Ta4AlB10 [P6/mmm] by PET-MAD-S 1.6 (machine-learned potential) => G$_{VRH}$ 140.3 GPa, aggregate Young's modulus Y (VRH) 348.5 GPa, c$_{11}$ 483.1 GPa, c$_{12}$ 68.22 GPa, c$_{13}$ 135.5 GPa, c$_{33}$ 379.8 GPa
Hf$_2$Mn$_3$Ge [P6$_3$/mmc, hexagonal] by DFT (r2SCAN) (remark: doubtful: the cell is unstable against strain in DFT) => G$_{VRH}$ 85.64 GPa, aggregate Young's modulus Y (VRH) 158.8 GPa, c$_{11}$ 169.1 GPa, c$_{12}$ -0.51 GPa, c$_{13}$ -14.73 GPa, c$_{33}$ 141.2 GPa
Nb$_5$Mo$_4$ [P$\bar{3}$m1, trigonal] by PET-MAD-S 1.6 (machine-learned potential) => G$_{VRH}$ 55.99 GPa, aggregate Young's modulus Y (VRH) 148.8 GPa, Poisson's ratio from the Hill-averaged bulk and shear moduli 0.329, polycrystalline longitudinal elastic wave velocity v$_l$ 4.894 km s⁻¹, transverse sound velocity v$_t$ of the polycrystalline aggregate 2.470 km s⁻¹, Debye temperature from elastic constants 320.3 K
In6P5As [C2] by SevenNet-l3i5 (machine-learned potential) => G$_{VRH}$ 33.10 GPa, aggregate Young's modulus Y (VRH) 83.79 GPa, Poisson's ratio from the Hill-averaged bulk and shear moduli 0.266, hardness (Vickers, empirical estimate) 4.998 GPa, polycrystalline longitudinal elastic wave velocity v$_l$ 4.689 km s⁻¹, transverse sound velocity v$_t$ of the polycrystalline aggregate 2.649 km s⁻¹
Y$_3$MoO$_6$ [R$\bar{3}$, rhombohedral] by DFT (PBEsol) => G$_{VRH}$ 52.20 GPa, aggregate Young's modulus Y (VRH) 141.3 GPa, c$_{11}$ 253.8 GPa, c$_{12}$ 117.2 GPa
Cu$_3$Ni$_3$Sb$_2$ [Fmmm, orthorhombic] by MACE-MPA-0 (machine-learned potential) => G$_{VRH}$ 42.65 GPa, aggregate Young's modulus Y (VRH) 115.4 GPa, ω$_{max}$(Γ) of the simulation cell 203.5 1/cm, Poisson's ratio from the Hill-averaged bulk and shear moduli 0.352, polycrystalline longitudinal elastic wave velocity v$_l$ 4.510 km s⁻¹, transverse sound velocity v$_t$ of the polycrystalline aggregate 2.153 km s⁻¹
K$_2$PbW$_2$O$_8$ [R$\bar{3}$m, rhombohedral] by PET-MAD-S 1.6 (machine-learned potential) => G$_{VRH}$ 12.72 GPa, aggregate Young's modulus Y (VRH) 34.70 GPa, c$_{11}$ 58.57 GPa, c$_{12}$ 25.37 GPa, c$_{13}$ 32.52 GPa, c$_{33}$ 102.2 GPa
Ba4CaF10 [I4/m] by DFT (PBEsol) => G$_{VRH}$ 26.24 GPa, aggregate Young's modulus Y (VRH) 69.37 GPa, c$_{11}$ 102.4 GPa, c$_{12}$ 45.26 GPa, c$_{13}$ 46.23 GPa
Au$_2$AsPO$_8$ [P$\bar{4}$, tetragonal] by MACE-MPA-0 (machine-learned potential) => G$_{VRH}$ 30.91 GPa, aggregate Young's modulus Y (VRH) 74.39 GPa, ω$_{max}$(Γ) of the simulation cell 894.8 1/cm, formation energy referenced to the I$\bar{4}$ phases of AuAsO$_4$ and AuPO$_4$ 3.253 meV atom⁻¹, Poisson's ratio from the Hill-averaged bulk and shear moduli 0.203, polycrystalline longitudinal elastic wave velocity v$_l$ 3.669 km s⁻¹
Al$_4$P$_2$BiAs [I$\bar{4}$, tetragonal] by PET-MAD-S 1.6 (machine-learned potential) => G$_{VRH}$ 38.40 GPa, aggregate Young's modulus Y (VRH) 96.25 GPa, ω$_{max}$(Γ) of the simulation cell 411.2 1/cm, formation energy referenced to the I$\bar{4}$2d phases of Al$_2$PBi and Al$_2$PAs 28.21 meV atom⁻¹, Poisson's ratio from the Hill-averaged bulk and shear moduli 0.253, polycrystalline longitudinal elastic wave velocity v$_l$ 5.400 km s⁻¹
ordered Mg$_{0.5}$Zn$_{0.5}$Zr$_2$ [P4/mmm, tetragonal] by SevenNet-l3i5 (machine-learned potential) => G$_{VRH}$ 24.07 GPa, aggregate Young's modulus Y (VRH) 65.39 GPa, c$_{11}$ 97.59 GPa, c$_{12}$ 63.90 GPa, c$_{13}$ 70.11 GPa, c$_{33}$ 89.38 GPa
Cu2InSeS2 [Cc] by PET-OMAD-S (machine-learned potential) => G$_{VRH}$ 18.38 GPa, aggregate Young's modulus Y (VRH) 50.94 GPa, Poisson's ratio from the Hill-averaged bulk and shear moduli 0.385, polycrystalline longitudinal elastic wave velocity v$_l$ 4.338 km s⁻¹, transverse sound velocity v$_t$ of the polycrystalline aggregate 1.874 km s⁻¹, Debye temperature from elastic constants 230.8 K
CoNi$_3$Pt$_4$ [P1, triclinic] by EAM (force field) => G$_{VRH}$ 55.78 GPa, aggregate Young's modulus Y (VRH) 154.2 GPa, ω$_{max}$(Γ) of the simulation cell 255.9 1/cm, formation energy referenced to the C2/m phases of NiPt and CoPt 0.792 meV atom⁻¹, Poisson's ratio from the Hill-averaged bulk and shear moduli 0.382, polycrystalline longitudinal elastic wave velocity v$_l$ 4.189 km s⁻¹
SrGeOSe2 [P212121] by SevenNet-l3i5+D3(BJ) (machine-learned potential) => G$_{VRH}$ 11.65 GPa, aggregate Young's modulus Y (VRH) 29.76 GPa, Poisson's ratio from the Hill-averaged bulk and shear moduli 0.277, polycrystalline longitudinal elastic wave velocity v$_l$ 2.847 km s⁻¹, transverse sound velocity v$_t$ of the polycrystalline aggregate 1.582 km s⁻¹, Debye temperature from elastic constants 182.3 K
CoPt$_2$Ni [R$\bar{3}$m, rhombohedral] by EAM (force field) => G$_{VRH}$ 62.58 GPa, aggregate Young's modulus Y (VRH) 171.6 GPa, c$_{11}$ 326.6 GPa, c$_{12}$ 185.0 GPa, c$_{13}$ 162.5 GPa, c$_{33}$ 325.7 GPa
Al$_8$P$_5$Bi$_3$ [Pm, monoclinic] by DFT (PBEsol) => G$_{VRH}$ 32.83 GPa, aggregate Young's modulus Y (VRH) 84.04 GPa, ω$_{max}$(Γ) of the simulation cell 421.1 1/cm, Poisson's ratio from the Hill-averaged bulk and shear moduli 0.280, polycrystalline longitudinal elastic wave velocity v$_l$ 4.991 km s⁻¹, transverse sound velocity v$_t$ of the polycrystalline aggregate 2.759 km s⁻¹
ordered Hf$_{0.5}$Ti$_{0.5}$Te [P$\bar{6}$2m, hexagonal] by PET-OMat-S (machine-learned potential) => G$_{VRH}$ 61.56 GPa, aggregate Young's modulus Y (VRH) 152.0 GPa, ω$_{max}$(Γ) of the simulation cell 233.7 1/cm, formation energy referenced to the P$\bar{6}$m2 phases of TiTe and HfTe 12.89 meV atom⁻¹, Poisson's ratio from the Hill-averaged bulk and shear moduli 0.235, polycrystalline longitudinal elastic wave velocity v$_l$ 4.485 km s⁻¹
ordered InSe$_{0.5}$S$_{0.5}$ [Imm2, orthorhombic] by PET-OMAD-S+D3(BJ) (machine-learned potential) => G$_{VRH}$ 17.60 GPa, aggregate Young's modulus Y (VRH) 45.36 GPa, Poisson's ratio from the Hill-averaged bulk and shear moduli 0.288
Ti3RhCo5Ir3 [P2/m] by DFT (PBEsol) => G$_{VRH}$ 140.1 GPa, aggregate Young's modulus Y (VRH) 358.3 GPa, ω$_{max}$(Γ) of the simulation cell 284.7 1/cm, formation energy referenced to the P2/m phases of Ti$_3$RhCo$_8$ and Ti$_3$RhIr$_8$ -13.96 meV atom⁻¹, Poisson's ratio from the Hill-averaged bulk and shear moduli 0.279, polycrystalline longitudinal elastic wave velocity v$_l$ 6.048 km s⁻¹
Fe$_6$CrMo$_2$Mn$_3$ [Immm, orthorhombic] by PET-OMat-S (machine-learned potential) => G$_{VRH}$ 74.22 GPa, aggregate Young's modulus Y (VRH) 194.7 GPa, ω$_{max}$(Γ) of the simulation cell 288.4 1/cm, formation energy referenced to the Fm$\bar{3}$m phases of Fe$_2$CrMn and Fe$_2$MoMn 8.428 meV atom⁻¹, Poisson's ratio from the Hill-averaged bulk and shear moduli 0.311, polycrystalline longitudinal elastic wave velocity v$_l$ 5.631 km s⁻¹
Ti$_4$C$_3$Sb [P6$_3$/mmc, hexagonal] by PET-MAD-S 1.6 (machine-learned potential) => G$_{VRH}$ 109.2 GPa, aggregate Young's modulus Y (VRH) 272.4 GPa, c$_{11}$ 331.2 GPa, c$_{12}$ 106.4 GPa, c$_{13}$ 96.26 GPa, c$_{33}$ 359.5 GPa
Zr$_2$ZnAl [Amm2, orthorhombic] by MACE-MPA-0 (machine-learned potential) => G$_{VRH}$ 51.95 GPa, aggregate Young's modulus Y (VRH) 132.5 GPa, Poisson's ratio from the Hill-averaged bulk and shear moduli 0.276, polycrystalline longitudinal elastic wave velocity v$_l$ 5.303 km s⁻¹, transverse sound velocity v$_t$ of the polycrystalline aggregate 2.952 km s⁻¹, Debye temperature from elastic constants 365.9 K
BaGa$_2$Al$_4$ [Cmmm, orthorhombic] by DFT (PBEsol) => G$_{VRH}$ 28.94 GPa, aggregate Young's modulus Y (VRH) 73.66 GPa, Poisson's ratio from the Hill-averaged bulk and shear moduli 0.273, polycrystalline longitudinal elastic wave velocity v$_l$ 4.576 km s⁻¹, transverse sound velocity v$_t$ of the polycrystalline aggregate 2.558 km s⁻¹, Debye temperature from elastic constants 309.1 K
MgHfNiZn [F$\bar{4}$3m, cubic] by PET-OMat-S (machine-learned potential) => G$_{VRH}$ 46.11 GPa, aggregate Young's modulus Y (VRH) 120.6 GPa, c$_{11}$ 144.5 GPa, c$_{12}$ 84.78 GPa, c$_{44}$ 61.69 GPa, Poisson's ratio from the Hill-averaged bulk and shear moduli 0.308
BaGeTe3 [P-1] by PET-OMAD-S (machine-learned potential) => G$_{VRH}$ 6.23 GPa, aggregate Young's modulus Y (VRH) 16.66 GPa, ω$_{max}$(Γ) of the simulation cell 227.9 1/cm, Poisson's ratio from the Hill-averaged bulk and shear moduli 0.338, polycrystalline longitudinal elastic wave velocity v$_l$ 2.150 km s⁻¹, transverse sound velocity v$_t$ of the polycrystalline aggregate 1.063 km s⁻¹
Ag$_2$SiTe$_3$ [Cc, monoclinic] by MACE-MPA-0 (machine-learned potential) => G$_{VRH}$ 10.94 GPa, aggregate Young's modulus Y (VRH) 29.70 GPa, Poisson's ratio from the Hill-averaged bulk and shear moduli 0.357, polycrystalline longitudinal elastic wave velocity v$_l$ 2.987 km s⁻¹, transverse sound velocity v$_t$ of the polycrystalline aggregate 1.408 km s⁻¹, Debye temperature from elastic constants 149.5 K
TaW7 [P-4m2] by PET-MAD-S 1.6 (machine-learned potential) => G$_{VRH}$ 120.3 GPa, aggregate Young's modulus Y (VRH) 307.7 GPa, ω$_{max}$(Γ) of the simulation cell 248.7 1/cm, mixing enthalpy (reference states: Ta and W, both in space group Pm$\bar{3}$n) -23.75 meV atom⁻¹, Poisson's ratio from the Hill-averaged bulk and shear moduli 0.279, polycrystalline longitudinal elastic wave velocity v$_l$ 4.598 km s⁻¹
Pb$_2$CdSeTe$_2$ [C2/m, monoclinic] by DFT (PBEsol) => G$_{VRH}$ 21.06 GPa, aggregate Young's modulus Y (VRH) 54.17 GPa, Poisson's ratio from the Hill-averaged bulk and shear moduli 0.286, polycrystalline longitudinal elastic wave velocity v$_l$ 2.958 km s⁻¹, transverse sound velocity v$_t$ of the polycrystalline aggregate 1.620 km s⁻¹, Debye temperature from elastic constants 173.7 K
HfZr$_2$Ti$_5$N$_8$ [R3m, rhombohedral] by PET-OMat-S (machine-learned potential) => G$_{VRH}$ 143.6 GPa, aggregate Young's modulus Y (VRH) 362.3 GPa, c$_{11}$ 428.8 GPa, c$_{12}$ 147.4 GPa, c$_{13}$ 176.3 GPa, c$_{33}$ 419.9 GPa
Mo2WPt6Ni3 [Cmmm] by MACE-MPA-0 (machine-learned potential) => G$_{VRH}$ 95.50 GPa, aggregate Young's modulus Y (VRH) 252.4 GPa, ω$_{max}$(Γ) of the simulation cell 204.9 1/cm, Poisson's ratio from the Hill-averaged bulk and shear moduli 0.322, polycrystalline longitudinal elastic wave velocity v$_l$ 4.703 km s⁻¹, transverse sound velocity v$_t$ of the polycrystalline aggregate 2.412 km s⁻¹
Ga$_2$Te$_4$S [C2/m, monoclinic] by rev-vdW-DF2 => G$_{VRH}$ 14.49 GPa, aggregate Young's modulus Y (VRH) 35.75 GPa, ω$_{max}$(Γ) of the simulation cell 242.6 1/cm, Poisson's ratio from the Hill-averaged bulk and shear moduli 0.234
Mg$_8$Ru$_4$Al$_3$In [Imm2, orthorhombic] by PET-OMat-S (machine-learned potential) => G$_{VRH}$ 33.05 GPa, aggregate Young's modulus Y (VRH) 87.36 GPa, ω$_{max}$(Γ) of the simulation cell 358.2 1/cm, formation energy referenced to the P63/mmc phases of Mg$_2$RuIn and Mg$_2$RuAl 6.367 meV atom⁻¹, Poisson's ratio from the Hill-averaged bulk and shear moduli 0.322, polycrystalline longitudinal elastic wave velocity v$_l$ 5.281 km s⁻¹